When Ge-site W (W_{Ge}) in tetragonal GeO2 (defect charge +1, spin moment 1 μ_B, scattering by free carriers excluded, direction-averaged) is calculated with r2SCAN + T-matrix and Boltzmann transport (remark: this method missed its lab check on dopants that give free carriers; the defect's scattering is probably a little low; leaves out scattering by the defect's spin or reorientation), the defect concentration at which κ_latt(300 K) is 10% below its defect-free value is 2.6e+19 cm⁻³ and the defect concentration at which κ_latt(300 K) is 50% below its defect-free value is 5e+20 cm⁻³.